complex of one nitrogen vacancy and 2 hydrogen atoms near the interface of Al$_2$O$_3$ on GaN(0001), 1.5 Å from the Al$_2$O$_3$/Ga-face GaN(0001) interface (interface 1), on the GaN side by HSE06 (remark: one site in one model; the defect moves or rebonds away from this site; includes a wider rearrangement of the stack; not checked against measurements) → binding energy (positive if bound) relative to 2 separate atoms of interstitial H 5.1 Å into the GaN (Fermi level at the CBM of GaN) 2.91 eV